DFT results

AlSbSe4 (C2/m), V_Sb^{0}, 36-atom supercell, referenced to the pure elements | optB88-vdW (remark: doubtful: it includes the strain energy of another functional's geometry) | formation energy E_f: 2.10 eV
Al5Ag3 (P2/m), V_Al^{0} (next to 4 Ag and 8 Al), supercell of 32 atoms, under silver-rich conditions | r2SCAN | formation energy E_f: 0.66 eV
ZnPd14Sc (P4/mmm), V_Pd^{0} (site 2 of 5), 32-atom supercell, referenced to the pure elements | r²SCAN+SOC (remark: doubtful: it includes the strain energy of another functional's geometry) | formation energy E_f: 1.06 eV
Bi2Sb4S2Te7 (P3m1), V_Bi^{0} (next to 6 Te), 45-atom supercell, referenced to the pure elements | PET-OMat-S+D3(BJ) (machine-learned potential) | formation energy E_f: 2.05 eV